[r²SCAN+rVV10] triclinic C14H10N2O9Re2 (space group #2): mean Bader charge (N) = -1.26 e, mean Bader charge (H) = 0.08 e, mean Bader charge (Re) = 1.21 e, mean Bader charge (C) = 0.71 e, mean Bader charge (O) = -1.19 e
[r2SCAN meta-GGA] triclinic Zr2ON2 (space group #1): mean Bader charge (Zr) = 2.44 e, mean Bader charge (O) = -1.38 e, mean Bader charge (N) = -1.75 e
[r2SCAN meta-GGA] orthorhombic La6Ga2Ge (space group #71): mean Bader charge (La) = 0.85 e, mean Bader charge (Ga) = -1.52 e, mean Bader charge (Ge) = -2.03 e
[r2SCAN meta-GGA] Mg12In6Ga (space group R-3): mean Bader charge (Mg) = 1.23 e, mean Bader charge (In) = -2.12 e, mean Bader charge (Ga) = -2.03 e
[r2SCAN meta-GGA] Ni3Cu (space group Pmm2): mean Bader charge (Ni) = -0.01 e, mean Bader charge (Cu) = 0.04 e
[r2SCAN meta-GGA] orthorhombic Pd5AuBi2 (space group #51): mean Bader charge (Pd) = -0.19 e, mean Bader charge (Au) = -0.32 e, mean Bader charge (Bi) = 0.64 e
[r2SCAN meta-GGA] orthorhombic La6PtN4 (space group #63): mean Bader charge (La) = 1.53 e, mean Bader charge (Pt) = -1.94 e, mean Bader charge (N) = -1.82 e
[r2SCAN meta-GGA] monoclinic Zr2NiSi (space group #11): mean Bader charge (Zr) = 1.47 e, mean Bader charge (Ni) = -1.52 e, mean Bader charge (Si) = -1.42 e
[r²SCAN+rVV10] triclinic C8H6BrIN2O3 (space group #2): mean Bader charge (C) = 0.25 e, mean Bader charge (H) = 0.16 e, mean Bader charge (O) = -0.75 e, mean Bader charge (N) = -0.50 e, mean Bader charge (I) = 0.24 e, mean Bader charge (Br) = 0.04 e
[r2SCAN meta-GGA] tetragonal CaAmV2O8 (space group #119): mean Bader charge (Ca) = 1.64 e, mean Bader charge (Am) = 2.53 e, mean Bader charge (V) = 2.26 e, mean Bader charge (O) = -1.09 e
[r2SCAN meta-GGA] tetragonal Ba2Pd4Ge3As (space group #115): mean Bader charge (Ba) = 1.29 e, mean Bader charge (Pd) = -0.55 e, mean Bader charge (Ge) = 0.00 e, mean Bader charge (As) = -0.38 e
[r2SCAN meta-GGA] monoclinic La6Rh3Pt (space group #11): mean Bader charge (La) = 1.22 e, mean Bader charge (Rh) = -1.81 e, mean Bader charge (Pt) = -1.86 e